a-InZnO (In:Zn = 1:2), Zn atom (bonded to 4 O at 1.94 to 2.27 Å), defect-free, melt-quenched sample 3; LAK on r²SCAN geometries (remark: such values missed their lab check; a learned potential made the glass); quadrupole coupling C_Q of ⁶⁷Zn 35.3 MHz